Computed values

Bi1 C2 Cu1 Sc4 in P-6m2; DFT-r2SCAN; absorption cross section per unit volume of a small sphere in water from 400 to 700 nm: 15 μm²/μm³; absorption cross section per unit volume of a small sphere in water from 700 to 1350 nm: 7.4 μm²/μm³
Ga4 La1 Ni2 Rh1 in R-3m; DFT-r2SCAN; absorption cross section per unit volume of a small sphere in water from 400 to 700 nm: 19 μm²/μm³; absorption cross section per unit volume of a small sphere in water from 700 to 1350 nm: 6.2 μm²/μm³
Sb2 Sc1 Y1 in Pmmn; r2SCAN+rVV10; absorption cross section per unit volume of a small sphere in water from 400 to 700 nm: 13 μm²/μm³; absorption cross section per unit volume of a small sphere in water from 700 to 1350 nm: 4.4 μm²/μm³
Y2Pt2Au in P4/mbm; DFT-r2SCAN; absorption cross section per unit volume of a small sphere in water from 400 to 700 nm: 18 μm²/μm³; absorption cross section per unit volume of a small sphere in water from 700 to 1350 nm: 6.5 μm²/μm³
HfTcRhSn in F-43m; DFT-r2SCAN; absorption cross section per unit volume of a small sphere in water from 400 to 700 nm: 9.4 μm²/μm³; absorption cross section per unit volume of a small sphere in water from 700 to 1350 nm: 1.8 μm²/μm³
In6GaSn in P-1; DFT-r2SCAN; absorption cross section per unit volume of a small sphere in water from 400 to 700 nm: 4.9 μm²/μm³; absorption cross section per unit volume of a small sphere in water from 700 to 1350 nm: 1.7 μm²/μm³
Pd5 Sc1 Zn4 in P4/mmm; DFT-r2SCAN; absorption cross section per unit volume of a small sphere in water from 400 to 700 nm: 27 μm²/μm³; absorption cross section per unit volume of a small sphere in water from 700 to 1350 nm: 4.9 μm²/μm³
Zr3Mn2Ga in P4/mmm; DFT-r2SCAN; absorption cross section per unit volume of a small sphere in water from 400 to 700 nm: 15 μm²/μm³; absorption cross section per unit volume of a small sphere in water from 700 to 1350 nm: 3.6 μm²/μm³